| formula | symmetry | case | theory | remark | result |
|---|---|---|---|---|---|
| GaN | - | vacant N site next to In substituting for Ga, lowest-energy structure taken separately for each charge | HSE06 | not checked against measurements | minimum principal component of the elastic dipole tensor for q = 0 (positive = expansive) 1.4 eV; intermediate eigenvalue of the elastic dipole tensor in charge state 0 (positive for lattice expansion) 1.8 eV; highest principal component of the elastic dipole tensor, P_max (charge state 0, positive for expansion of the host) 13.1 eV |
| theta-Al2O3 | C2/m | interstitial K, in the lowest form on its migration path | HSE06 | not checked against measurements | lowest principal value of the elastic dipole tensor for q = +1, E_F = E_VBM (positive = expansive) 12.8 eV; intermediate principal component of the defect elastic dipole in charge state +1, Fermi energy at the valence-band maximum, positive for a defect that expands the host 21.9 eV; largest elastic dipole eigenvalue at charge +1, Fermi energy at the valence-band maximum (positive if the lattice expands) 39.7 eV |
| AlN | - | Zr substituting for Al next to Zn substituting for Al, lowest-energy structure taken separately for each charge | HSE06 | not checked against measurements | lowest principal value of the elastic dipole tensor for q = +1, E_F = E_VBM (positive = expansive) 15.0 eV; intermediate principal component of the defect elastic dipole in charge state +1, Fermi energy at the valence-band maximum, positive for a defect that expands the host 16.9 eV; largest elastic dipole eigenvalue at charge +1, Fermi energy at the valence-band maximum (positive if the lattice expands) 17.0 eV |
| α-quartz O2Si | P3_221 | N substituting for O next to Al substituting for Si, lowest-energy structure taken separately for each charge | HSE06 | the pair may not be bound; the supercell may bias an open shell's anisotropy; not checked against measurements | lowest principal value of the elastic dipole tensor for q = -1, E_F = E_VBM (positive = expansive) 0.7 eV; intermediate principal component of the defect elastic dipole in charge state -1, Fermi energy at the valence-band maximum, positive for a defect that expands the host 1.7 eV; largest elastic dipole eigenvalue at charge -1, Fermi energy at the valence-band maximum (positive if the lattice expands) 5.1 eV |
| 4H-CSi | - | vacant C site next to Ga substituting for Si, lowest-energy structure taken separately for each charge | HSE06 | not checked against measurements | lowest principal value of the elastic dipole tensor for q = -1, E_F = E_VBM (positive = expansive) -7.3 eV; intermediate principal component of the defect elastic dipole in charge state -1, Fermi energy at the valence-band maximum, positive for a defect that expands the host -3.3 eV; largest elastic dipole eigenvalue at charge -1, Fermi energy at the valence-band maximum (positive if the lattice expands) 16.7 eV |
| Si | - | substitutional Se impurity next to a substitutional B impurity, lowest-energy structure taken separately for each charge | DD-r²SCAN | - | lowest principal value of the elastic dipole tensor for q = +1, E_F = E_VBM (positive = expansive) -7.6 eV; intermediate principal component of the defect elastic dipole in charge state +1, Fermi energy at the valence-band maximum, positive for a defect that expands the host -7.6 eV; largest elastic dipole eigenvalue at charge +1, Fermi energy at the valence-band maximum (positive if the lattice expands) -3.7 eV |
| monoclinic HfO2 | - | N in an interstitial position next to Nb substituting for Hf, lowest-energy structure taken separately for each charge | HSE06 | not checked against measurements | minimum principal component of the elastic dipole tensor for q = 0 (positive = expansive) -3.4 eV; intermediate eigenvalue of the elastic dipole tensor in charge state 0 (positive for lattice expansion) 3.0 eV; highest principal component of the elastic dipole tensor, P_max (charge state 0, positive for expansion of the host) 8.2 eV |
| OZn | - | Ga substituting for Zn next to Cu substituting for Zn, lowest-energy structure taken separately for each charge | HSE06 | not checked against measurements | minimum principal component of the elastic dipole tensor for q = 0 (positive = expansive) 0.2 eV; intermediate eigenvalue of the elastic dipole tensor in charge state 0 (positive for lattice expansion) 1.1 eV; highest principal component of the elastic dipole tensor, P_max (charge state 0, positive for expansion of the host) 2.0 eV |
| β-Ga2O3 | C2/m | Sn substituting for Ga next to Be substituting for Ga, lowest-energy structure taken separately for each charge | DD-r²SCAN | not checked against measurements | minimum principal component of the elastic dipole tensor for q = 0 (positive = expansive) -2.1 eV; intermediate eigenvalue of the elastic dipole tensor in charge state 0 (positive for lattice expansion) -2.0 eV; highest principal component of the elastic dipole tensor, P_max (charge state 0, positive for expansion of the host) -0.8 eV |
| HfO4Zr | Pc | Sc substituting for Hf next to Sc substituting for Hf, chemically ordered alloy, most stable configuration at every charge state | HSE06 | the pair may not be bound; not checked against measurements | lowest principal value of the elastic dipole tensor for q = -2, E_F = E_VBM (positive = expansive) -1.6 eV; intermediate principal component of the defect elastic dipole in charge state -2, Fermi energy at the valence-band maximum, positive for a defect that expands the host 5.2 eV; largest elastic dipole eigenvalue at charge -2, Fermi energy at the valence-band maximum (positive if the lattice expands) 6.0 eV |
| O4SiZr | I4_1/amd | Y substituting for Zr next to F substituting for O, lowest-energy structure taken separately for each charge | HSE06 | the supercell may bias an open shell's anisotropy; not checked against measurements | lowest principal value of the elastic dipole tensor for q = +1, E_F = E_VBM (positive = expansive) 9.9 eV; intermediate principal component of the defect elastic dipole in charge state +1, Fermi energy at the valence-band maximum, positive for a defect that expands the host 13.8 eV; largest elastic dipole eigenvalue at charge +1, Fermi energy at the valence-band maximum (positive if the lattice expands) 16.8 eV |
| cubic AsB | F-43m | vacant B site next to Ge substituting for B, ground-state configuration along the migration path | PBEsol | not checked against measurements | lowest principal value of the elastic dipole tensor for q = -2, E_F = E_VBM (positive = expansive) 8.5 eV; intermediate principal component of the defect elastic dipole in charge state -2, Fermi energy at the valence-band maximum, positive for a defect that expands the host 11.0 eV; largest elastic dipole eigenvalue at charge -2, Fermi energy at the valence-band maximum (positive if the lattice expands) 12.0 eV |
| diamond (C) | - | substitutional S impurity next to a substitutional Mg impurity, lowest-energy structure taken separately for each charge | HSE06 | the spin is unsure | lowest principal value of the elastic dipole tensor for q = +2, E_F = E_VBM (positive = expansive) 30.3 eV; intermediate principal component of the defect elastic dipole in charge state +2, Fermi energy at the valence-band maximum, positive for a defect that expands the host 57.6 eV; largest elastic dipole eigenvalue at charge +2, Fermi energy at the valence-band maximum (positive if the lattice expands) 57.6 eV |
| monoclinic O2Zr | P2_1/c | Sc substituting for Zr next to Cl substituting for O, lowest-energy structure taken separately for each charge | r2SCAN | the supercell may bias an open shell's anisotropy; unreliable, as a carrier is only weakly bound; not checked against measurements | lowest principal value of the elastic dipole tensor for q = -1, E_F = E_VBM (positive = expansive) 1.5 eV; intermediate principal component of the defect elastic dipole in charge state -1, Fermi energy at the valence-band maximum, positive for a defect that expands the host 8.5 eV; largest elastic dipole eigenvalue at charge -1, Fermi energy at the valence-band maximum (positive if the lattice expands) 18.1 eV |